First-principles data

rev-vdW-DF2 gives the surface step Al(C₂H₅)₃(ads) → Al(C₂H₅)₂(ads) + C₂H₅(ads) on Al/Ni-terminated NiAl(110) with a preadsorbed acac coverage of 2.4 nm⁻² (1.64 nm² cell, acac: acetylacetonate) a length of the breaking Al-C bond in the transition state of 2.95 Å, an imaginary frequency of the transition state (magnitude, rigid slab) of 107 cm^-1, a Q_ads^TS (Bader, net) of -0.22 e and a ΔZPE‡ (forward) of 0.01 eV. rev-vdW-DF2 predicts that the reaction Al(CH3)* → Al* + CH3* on Al-terminated Al3Ti(110) precovered with 10.7 C per nm² (1.4 nm² cell) (remark: the layer has a lower arrangement that the search missed; the saddle has no imaginary mode on a rigid slab; the surface itself rearranges; may include a further rebuilding of the surface) has a length of the breaking Al-C bond in the transition state of 2.55 Å and a ΔZPE‡ (forward) of -0.03 eV. rev-vdW-DF2 predicts that the surface reaction Al(C₂H₅)₃Cl_ads → Al(C₂H₅)₂Cl_ads + C₂H₅_ads on Ni₂Al₃(10-11), Al termination has a length of the breaking Al-C bond in the transition state of 3.24 Å, an imaginary frequency of the transition state (magnitude, rigid slab) of 62 cm^-1, a Q_ads^TS (Bader, net) of -0.99 e and a ΔZPE‡ (forward) of -0.02 eV. rev-vdW-DF2 gives the decomposition of Al(CH₃)₃* to Al(CH₃)₂* + CH₃* on the (110) face of RhAl terminated by both aluminum and rhodium and carrying 15.8 Al adatoms per square nanometer (1.01 nm² cell) (remark: the surface itself rearranges) a length of the breaking Al-C bond in the transition state of 2.78 Å, an imaginary frequency of the transition state (magnitude, rigid slab) of 62 cm^-1, a Q_ads^TS (Bader, net) of -0.54 e and a ΔZPE‡ (forward) of -0.01 eV.